Simulation summary

HISS run on C on O's site with added H near the interface of amorphous Al2O3 on bixbyite In2O3(001), 2.5 Å into the bixbyite In2O3 from interface 1 (remark: one site in one model; the passivant doesn't stay bonded at the defect; includes a wider rearrangement of the stack; its depth differs with its charge; the same calculation in HSE06 missed its lab check) finished: transition level above valence band of bixbyite In2O3 (+3/-1) = 3.43 eV